Calculated properties

- Heusler InAg$_2$Pr, (110) surface plane: r2SCAN surface formation energy 1.1 J/m²
- monoclinic WLa$_2$SrO$_7$ (P2$_1$/c), (100) surface plane: r2SCAN surface formation energy 0.8 J/m²
- monoclinic Sn$_2$SeS (P2$_1$/m), (001) surface plane: r2SCAN+rVV10 surface formation energy 0.3 J/m²
- orthorhombic In$_5$Sc$_3$ (Cmmm), (111) surface plane: r2SCAN surface formation energy 1.0 J/m²
- cubic ZrBa$_6$S$_8$ (Fm$\bar{3}$m), (311) surface plane: r2SCAN surface formation energy 0.6 J/m²
- Zr2RhCu (Fm-3m), (331) surface: r2SCAN+rVV10 surface formation energy 2.0 J/m²
- SbAs3Te6 (Cm), (010) surface: r2SCAN+D4 (remark: perhaps lowered by a distortion) surface formation energy 0.4 J/m²
- orthorhombic TiGdO$_3$, (100) surface plane: r2SCAN+rVV10 surface formation energy 1.6 J/m²
- orthorhombic magnesium silicon nitride, (010) surface plane: r2SCAN surface formation energy 2.2 J/m²
- orthorhombic lithium chromate (Pmn2$_1$), (101) surface plane, treated as non-magnetic: r2SCAN surface formation energy 0.3 J/m²
- rock-salt mercury polonide, (100) surface plane: r2SCAN surface formation energy 0.2 J/m²
- monoclinic MoBa$_3$O$_6$ (P2$_1$/c), (010) surface plane: r2SCAN+U surface formation energy 0.7 J/m²